Computed values

crystal  symmetry  system  theory  remark  result
C substituting for N at the (11-21) twin boundary in WC-type TaN  -  one solute atom per 0.66 nm²  RPBE  not checked against measurements  E_seg,min (from a substitutional site in bulk TaN, negative if bound) -0.07 eV
gaseous WOCl4(py)⁺  -  doublet, cation of: tetrachlorooxo(pyridine)tungsten  ωB97X-D3(BJ)  -  θ_min(Cl–W–N) 80 degrees; ∠(Cl–W–N)_max 169 degrees; θ_min(Cl–W–O) 99 degrees; ∠(Cl–W–O)_max 160 degrees; N-W-O bond angle 88 degrees
bare Ge(100), with buckled dimers (p(2×2))  -  band of the symmetric C-H stretch of CH2 bonded to C and N (the lower in wavenumber of 2 such; one mode per cell) at the reacting site after the step Hf(NEtMe)4 → Hf(NEtMe)3* + NEtMe*, 1.3 nm² cell  DFT-PBEsol  another conformer than in r2SCAN+rVV10; the product may have lower forms  harmonic frequency 2850 cm⁻¹
c-indium oxide  -  substitutional Fe on the In site, S6-symmetric In site, charge +1, 4 unpaired electrons  HSE06 (partly with r²SCAN force constants) + T-matrix  not checked against measurements; the defect's scattering is probably a little low; a charged defect's resonance can depend on the cell's size; leaves out scattering by the defect's spin or reorientation; the change in the bonds probably reaches beyond the atoms calculated  frequency of the lowest phonon-scattering resonance, sharp or broad, determined from scattering phase shifts 3.9 THz
rearranged form of bare monoclinic ZrO2(001), after replacing 2.8 O per nm² by S  -  reaction O(surface) + H2S(g) → S(surface) + H2O(g), 1.07 nm² cell  rev-vdW-DF2//r²SCAN+rVV10  not checked against measurements  mean reaction energy between zero coverage and this coverage -0.20 eV; mean energy change of the reaction on going from 0.9 nm⁻² to this coverage -0.16 eV
wurtzite GaN  P63mc  P on N's site next to a vacancy of N, net spin 0 μB at charge +3 and 1 μB at charge +2  HISS  one charge is never the lowest (negative U); this method missed its lab check  triple donor level (2+/3+) above E_v 0.95 eV; triple donor level (2+/3+) below E_c 3.11 eV
LiF(100) facet  -  reaction Li* + F* + iPrOH(g) → Li vacancy + Li(OiPr)(g) + HF(g) at a top Li atom (originally bonded to 5 F), 1.18 nm² cell  rev-vdW-DF2//r²SCAN+rVV10  r2SCAN+rVV10 missed its lab check on which materials etch  overall reaction energy, normalized per atom removed 4.48 eV
dissociation of adsorbed SiH3Cl into SiH3* and Cl* on Si-terminated NbSi2(10-12) bearing 3.9 N(CH3)2 per nm²  -  1.53 nm² cell  RPBE//rev-vdW-DF2  not checked against measurements; an adsorbed state may be short-lived; the surface itself rearranges  reaction energy with each species adsorbed separately 0.33 eV